Simulation summary

compound, space group, functional, result
AgPb2Ni2V3O12, I41/acd, r2SCAN+U, ρ_calc 6.39 g/cm3; energy relative to competing phases 10 meV atom⁻¹
Sc6C2O2N, #12, DFT (PBEsol), ρ_calc 4.05 g/cm3; energy relative to competing phases 8 meV atom⁻¹; DOS at the Fermi level 0.22 per eV per atom
Pt2SnS6, P3m1, r2SCAN+rVV10, ρ_calc 6.33 g/cm3; E_coh 4.26 eV atom⁻¹
Ag4Hf3S8, P4332, r2SCAN meta-GGA, ρ_calc 6.35 g/cm3; energy relative to competing phases 38 meV atom⁻¹; E_coh 4.71 eV atom⁻¹
MgZn2As2, #164, r2SCAN meta-GGA, ρ_calc 5.34 g/cm3; energy relative to competing phases -20 meV atom⁻¹; E_coh 2.50 eV atom⁻¹
elpasolite cesium sodium yttrium fluoride, -, r2SCAN meta-GGA, ρ_calc 4.44 g/cm3; energy relative to competing phases -24 meV atom⁻¹; E_coh 4.79 eV atom⁻¹
Ta9Fe21Al10, #129, r2SCAN meta-GGA, ρ_calc 10.13 g/cm3; energy relative to competing phases 14 meV atom⁻¹; E_coh 5.40 eV atom⁻¹; DOS at the Fermi level 0.09 per eV per atom
Fe3ZnSn2, #191, r2SCAN meta-GGA, ρ_calc 7.51 g/cm3; energy relative to competing phases 104 meV atom⁻¹; E_coh 3.57 eV atom⁻¹; DOS at the Fermi level 0.39 per eV per atom
TiWO4, #14, r2SCAN+rVV10, ρ_calc 7.59 g/cm3; energy relative to competing phases 27 meV atom⁻¹; E_coh 6.86 eV atom⁻¹; DOS at the Fermi level 0.20 per eV per atom
K3TaSeS3, R3m, r2SCAN+rVV10, ρ_calc 3.41 g/cm3; energy relative to competing phases 14 meV atom⁻¹; E_coh 4.30 eV atom⁻¹
LiMnF3, #9, r2SCAN+U, ρ_calc 3.55 g/cm3; energy relative to competing phases 27 meV atom⁻¹
Zr3V3O, #227, r2SCAN meta-GGA, ρ_calc 6.58 g/cm3; energy relative to competing phases 7 meV atom⁻¹; E_coh 5.71 eV atom⁻¹; DOS at the Fermi level 0.70 per eV per atom